Simulation summary

Crystal & Space group & Case & Method & Remark & Result \\
\hline
cubic CaLaCd$_2$ intermetallic & Fm$\bar{3}$m & neutral Ca antisite on the La site (CaLa), 32-atom cell & r2SCAN & - & density of states within about 0.4 eV of the Fermi level 0.643 states/eV per atom \\
tetragonal LiLaInGa$_5$ intermetallic & P4/mmm & - & r2SCAN & - & density of states within about 0.4 eV of the Fermi level 0.401 states/eV per atom; energy of mixing from LiLaIn6 and LiLaGa6 in the P4/mmm structure 18.84 meV/atom \\
Cr2SiTe6 & P-3m1 & Al substituting for Cr, 12.5% Al & vdW-DF-cx & - & density of states within about 0.4 eV of the Fermi level 0.521 states/eV per atom; spin polarisation near the Fermi level 30.47 %; net spin moment of the cell 16.79 μB; largest spin moment on one atom 2.968 μB \\
AlBNSb & R3m & Zn substituting for Al, 25% Zn & PBE & doubtful & density of states within about 0.4 eV of the Fermi level 0.107 states/eV per atom \\
hexagonal tantalum molybdenum sulfide (TaMoS$_4$) & P$\bar{6}$m2 & neutral missing S atom (VS) (next to 3 Ta), 24-atom cell & vdW-DF-C09 & - & density of states within about 0.4 eV of the Fermi level 0.253 states/eV per atom \\
HfNbC2 & P4/mmm & Y substituting for Hf, 1 in 8 & PBEsol & - & density of states within about 0.4 eV of the Fermi level 0.282 states/eV per atom \\
GaMo$_2$C MAX phase & P6$_3$/mmc & under +1.2% of biaxial strain in the (0001) plane (on the ordered crystal's own axes) & LAK & - & density of states within about 0.4 eV of the Fermi level 0.549 states/eV per atom \\
Nb2CN & Pmm2 & neutral N vacancy, 32-atom cell & PBEsol & - & density of states within about 0.4 eV of the Fermi level 0.496 states/eV per atom \\
monoclinic vanadium tin sulfide (VSnS$_4$) & P2/m & substitutional Sb on the Sn site (Sb$_\text{Sn}$), 1 in 4 & r2SCAN & not the ground state & density of states within about 0.4 eV of the Fermi level 0.412 states/eV per atom; net spin moment of the cell 0.009 μB; largest spin moment on one atom 1.175 μB \\
rhombohedral In$_2$NP & R3m & neutral H at an interstitial site (H$_\text{i}$), 28-atom cell & PBEsol & - & density of states within about 0.4 eV of the Fermi level 0.114 states/eV per atom \\
cubic SnMg$_2$ & - & - & PBE & - & density of states within about 0.4 eV of the Fermi level 0.128 states/eV per atom \\
Ta2NbIr & Fm-3m & - & rev-vdW-DF2 & - & density of states within about 0.4 eV of the Fermi level 0.535 states/eV per atom \\
trigonal Mo$_2$TiSiC$_4$ & P3m1 & - & optB86b-vdW & - & density of states within about 0.4 eV of the Fermi level 0.500 states/eV per atom \\
monoclinic NiIrRuPdSi$_8$ & P2/m & - & r2SCAN & - & density of states within about 0.4 eV of the Fermi level 0.260 states/eV per atom; energy of mixing from Ru2IrNiSi8 and Pd2IrNiSi8 in the P2/m structure -15.87 meV/atom \\
hexagonal diamond Sn & - & - & PBE & - & density of states within about 0.4 eV of the Fermi level 0.113 states/eV per atom; highest zone-centre vibration of the computed cell 180.1 cm⁻¹ \\
cubic niobium bismuth antimonide (Nb$_6$BiSb) & Pm$\bar{3}$ & - & PBEsol & - & density of states within about 0.4 eV of the Fermi level 0.696 states/eV per atom; shear modulus (Hill average) 80.20 GPa; Young's modulus (Hill average) 209.6 GPa; highest zone-centre vibration of the computed cell 236.6 cm⁻¹; energy of mixing from Nb3Sb and Nb3Bi in the Pm-3n structure 3.007 meV/atom; Poisson's ratio (Hill average) 0.306 \\
C15 Zn$_2$Hf & Fd$\bar{3}$m & substitutional Mo on the Hf site (MoHf), 1 in 8 & PBEsol & - & density of states within about 0.4 eV of the Fermi level 0.850 states/eV per atom \\
In2GaAlSb4 & P3m1 & neutral In vacancy (site 2 of 2), 32-atom cell & PBE & - & density of states within about 0.4 eV of the Fermi level 0.281 states/eV per atom \\
α-SnO & P4/nmm & H substituting for O, under -0.75% of biaxial strain in the (001) plane, 25% H & PBE+D3(BJ) & - & density of states within about 0.4 eV of the Fermi level 0.305 states/eV per atom \\
WVS2Te2 & P-6m2 & Sb substituting for Te, 25% Sb & LDA (VWN) & - & density of states within about 0.4 eV of the Fermi level 0.435 states/eV per atom; spin polarisation near the Fermi level -7.59 %; net spin moment of the cell 0.848 μB; largest spin moment on one atom 0.594 μB \\
orthorhombic calcium cobalt oxide (Ca$_2$Co$_2$O$_5$) & Pbam & substitutional Zn on the Co site (ZnCo), 1 in 8 & PBEsol & - & density of states within about 0.4 eV of the Fermi level 0.555 states/eV per atom; spin polarisation near the Fermi level -64.62 %; net spin moment of the cell 16.04 μB; largest spin moment on one atom 1.703 μB \\
rhombohedral palladium aluminum germanide (Pd$_4$Al$_3$Ge) & R3 & - & PBEsol & doubtful & density of states within about 0.4 eV of the Fermi level 0.219 states/eV per atom \\
trigonal MoZrSe$_2$Te$_2$ & P3m1 & - & r²SCAN+rVV10 & - & density of states within about 0.4 eV of the Fermi level 0.375 states/eV per atom \\
SrNi2As2 & I4/mmm & under +3% of biaxial strain in the (001) plane (on the ordered crystal's own axes) & SCAN & - & density of states within about 0.4 eV of the Fermi level 0.524 states/eV per atom \\
trigonal niobium titanium nitride (NbTiN$_2$) & P3m1 & substitutional C on the N site (CN) (next to 1 Nb and 3 Ti), 25% C & PBE & - & density of states within about 0.4 eV of the Fermi level 0.657 states/eV per atom \\
ScGeSbTe4 & R3m & Mg substituting for Sb, 1 in 4 & rVV10 & - & density of states within about 0.4 eV of the Fermi level 0.139 states/eV per atom \\
tetragonal CSi$_3$ & P$\bar{4}$m2 & substitutional Co on the Si site (CoSi) (next to 4 Si), 1 in 24 & PBE & - & density of states within about 0.4 eV of the Fermi level 0.223 states/eV per atom \\
tetragonal vanadium iron nitride (VFeN$_2$) & P$\bar{4}$m2 & substitutional Mn on the vanadium site (Mn$_\text{V}$), 1 in 8 & PBEsol & - & density of states within about 0.4 eV of the Fermi level 0.809 states/eV per atom; spin polarisation near the Fermi level -0.20 %; largest spin moment on one atom 0.069 μB \\
tetragonal cobalt nickel silicide (CoNi$_3$Si$_8$) & P4/mmm & - & PBEsol & - & density of states within about 0.4 eV of the Fermi level 0.184 states/eV per atom \\
SrFeCO2 & P4/mmm & N substituting for C, 16.7% N & PBE & - & density of states within about 0.4 eV of the Fermi level 0.356 states/eV per atom; spin polarisation near the Fermi level -23.22 %; net spin moment of the cell 10.68 μB; largest spin moment on one atom 2.399 μB \\
trigonal indium gallium antimonide (In$_2$GaSb$_3$) & P3m1 & substitutional Cd on the In site (CdIn) (site 2 of 2), 1 in 8 & PBEsol & - & density of states within about 0.4 eV of the Fermi level 0.186 states/eV per atom \\
Ir4NiPd3Ge3Si5 & Pm & - & PBE & - & density of states within about 0.4 eV of the Fermi level 0.291 states/eV per atom \\